cobaltite (cobalt arsenide sulfide), (010) slab, 11.0 Å slab / HSEsol / calculated VBM–CBM gap: 1.0 eV [lab value: bulk CoAsS (cobaltite, Pca21): band gap 0.75 eV (298 K)]
ordered Mo₀.₅W₀.₅Te₂ in Pmn2₁ / rev-vdW-DF2 / electronic DOS in a window of about ±0.4 eV centered on the Fermi energy: 0.303 states/eV per atom
In2GaN3 in C2221, neutral N vacancy (next to 2 Ga and 2 In), 24-atom cell, from the pure elements / BLYP (remark: doubtful: it includes the strain energy of another functional's geometry) / E_form: 1.6 eV
Ag₂Cu₃Al₈ in Cmmm, neutral V_Al defect (10-fold site), 26-atom cell, μi = μi(pure element) / LDA (remark: doubtful: it includes the strain energy of another functional's geometry) / E_form: 1.4 eV
antiperovskite rubidium auride oxide in Pm-3m, neutral Hᵢ defect, 40-atom host supercell / B1WC (remark: doubtful) / calculated widest DOS gap near the Fermi level EF: 0.406 eV / calculated ε(lowest unoccupied) − ε(highest occupied): 0.406 eV / total spin magnetic moment of the cell: 0.999 Bohr magnetons
Ca₃AlO in Pm-3m, Zn_Ca defect, 1/24 substitution / LDA / electronic DOS in a window of about ±0.4 eV centered on the Fermi energy: 0.538 states/eV per atom
CuSbSe (100) in Pmn2₁, 3.8 Å slab / r2SCAN / ionization energy: 4.8 eV
MgCd₂Hg₂S₅ (100) in I-4m2, 8.3 Å slab / HSE06 / conduction band minimum below the vacuum level: 4.2 eV
Ag₃Cu, (110) surface slab, around 8 Å thick, {100} surface in the parent cubic setting / PBEsol (remark: doubtful) / work function φ: 4.3 eV
In2Ga2PSb3 in P3m1, (11-20) surface, 4.3 Å film / r2SCAN+D3(BJ)-ATM / ionization energy: 5.4 eV
NbIr₂Co in P4/mmm, Mn_Co defect, 1/8 substitution / PET-OMat-S (machine-learned potential) / substitutional energy: 0.1 eV
Na₃AuO₂ in P4₂/mnm / HSE06 / calculated widest DOS gap near the Fermi level EF: 3.068 eV / calculated ε(lowest unoccupied) − ε(highest occupied): 3.068 eV
InGa3AlP5 in Cm, (010) surface, 7.8 Å film / LDA / ionization energy: 5.6 eV
HfZrCoAs, (100) film, about 10 Å thick (on the ordered crystal's own axes) / optPBE-vdW / electronic DOS in a window of about ±0.2 eV centered on the Fermi energy: 0.772 states/eV per atom
Co₅Ni₂Al₇ in C2/m, neutral Co_Ni defect, 28-atom host supercell / PBEsol / electronic DOS in a window of about ±0.4 eV centered on the Fermi energy: 0.559 states/eV per atom / degree of spin polarisation around EF: 2.83 % / total spin magnetic moment of the cell: 0.939 Bohr magnetons / maximum atom-resolved spin moment: 0.117 Bohr magnetons
Y₂RuNi (110) in Fm-3m, 9.5 Å slab / PBEsol (remark: doubtful) / electronic DOS in a window of about ±0.2 eV centered on the Fermi energy: 0.783 states/eV per atom
TiNb2Sb in P42/mmc, neutral Ti-on-Nb antisite, 32-atom cell, from the pure elements / optB88-vdW (remark: doubtful: it includes the strain energy of another functional's geometry) / E_form: -0.2 eV
BaSr₂Si₃O₉ in R3m / HSE06 / V/N: 11 Å^3/atom
PbClBr in Pnma, (110) surface, 7.8 Å film / HSEsol / conduction band minimum below the vacuum level: 3.2 eV
BaCoP₂O₇ in P-1, Sn_P defect (site 2 of 2), 1/8 substitution / r2SCAN / calculated ε(lowest unoccupied) − ε(highest occupied): 0.142 eV
Ta₃Ru₄Al in P4/mmm, Ge_Al defect, 1/4 substitution / MACE-MPA-0 (machine-learned potential) / substitutional energy: 1.3 eV
disodium diselenide in P6₃/mmc, As_Se defect, 1/16 substitution / r2SCAN / lattice parameter a: 4.660 angstrom / lattice parameter c: 10.78 angstrom / average distance from the dopant site to its nearest neighbor: 2.415 angstrom / relative change in volume per atom: 0.224 %
CoSe2 in C2/m, (001) surface, 8.0 Å film / r2SCAN / mean nearest-neighbour distance: 2.298 angstrom / height difference between the highest and lowest nuclei in the film: 7.079 angstrom / shortest interatomic contact: 2.214 angstrom
thallium monofluoride, (010) surface slab, around 9 angstroms thick, outermost thallium swapped out for indium / PBEsol / conduction band minimum below the vacuum level: 3.3 eV